Crystal & Symmetry & System & Method & Total spin magnetic moment of the cell [μB] & Largest single-site spin moment (m_max) [μB] \\
\hline
Al5P2AsSb2 & Cm & neutral P-on-Al antisite defect (PAl) (next to 1 P and 3 Sb), 30-atom cell & SCAN+rVV10 & 0.000 & 0.000 \\